interstitial F at the TiN(111)/4H-SiC(0001) interface (sheet concentration of 3.05×10¹⁴ atoms/cm²) was studied in HSE06 (remark: the contact is strongly strained; the reference site may not be converged; an idealized interface; the same calculation in r2SCAN failed its lab check on Si and Ge), where its difference in dopant formation energy, interface minus bulk 4H-SiC equals -1.98 eV, its segregation energy from bulk TiN equals -1.38 eV and its ΔE_part (4H-SiC → TiN) equals -0.60 eV.
Within r2SCAN+rVV10 with HSE06 band edges, Pnma GdGaO3(001) on F-43m BP(110) (remark: 4f levels left out) is found to have a band offset VBM(film) − VBM(substrate) of -3.54 eV and a band offset CBM(film) − CBM(substrate) of 0.33 eV.